First-principles data

DFT (r2SCAN) run on SrRh2 (Fd-3m), (100) surface, ending in half a plane of Rh over Sr finished: outward relaxation of surface Rh atoms relative to the slab center = -0.30 Å
DFT (r2SCAN) run on rhombohedral Ni₃(O₂)₄(011̄2) surface (R3̄), outermost layer half a layer of NiO₂, subsurface O finished: outward relaxation of surface O atoms relative to the slab center = -0.07 Å, outward relaxation of surface Ni atoms relative to the slab center = -0.73 Å
r2SCAN+rVV10 run on monoclinic MgSn₅Te₆(010) surface (C2/m), outermost layer Sn₂Te₂, subsurface MgSnTe₂ finished: outward relaxation of surface Te atoms relative to the slab center = -0.03 Å, outward relaxation of surface Sn atoms relative to the slab center = -0.18 Å
DFT (r2SCAN) run on hexagonal UCr₆P₄(112̄0) surface (P6̄m2), outermost layer P, subsurface 2 Cr finished: outward relaxation of surface P atoms relative to the slab center = 0.14 Å